ZnMo2O4 (Fd-3m), start: r²SCAN | DFT (r2SCAN) | band gap of the r2SCAN starting point for G0W0: 1.36 eV
LiSr2Nb3O10 (I-4m2) | derived from DFT (r2SCAN) | band gap of the r2SCAN starting point for G0W0: 2.09 eV
chalcopyrite AgInS2 (I-42d) | derived from DFT (r2SCAN) | band gap of the r2SCAN starting point for G0W0: 0.86 eV
Rb2Mo3O10 (C2/c) | derived from DFT (r2SCAN) | band gap of the r2SCAN starting point for G0W0: 3.80 eV